Calculated properties

Task: estimate the r2SCAN meta-GGA result for FO2ScSn (space group P4mm, No. 99).
Answer: electron density-of-states effective mass 0.38 m₀, N_C (300 K) 5.8e+18 cm⁻³, energy distance from the lowest conduction band to the next 1.26 eV, effective mass of holes 1.5 m₀, density-of-states mass m_d* for holes 3.4 m₀ and N_v at 300 K 1.6e+20 cm⁻³

Task: estimate the r2SCAN + spin-orbit coupling result for K2BaCu(NO2)6 (space group Fmmm).
Answer: orbital magnetic moment of copper with spins along the a axis 0.017 Bohr magnetons and orbital magnetic moment of copper with spins along the b axis 0.023 Bohr magnetons